Computed values

r²SCAN gives CoCuO2 (P63/mmc) an energy separation from the first inflection point to the first maximum of 0.5 eV.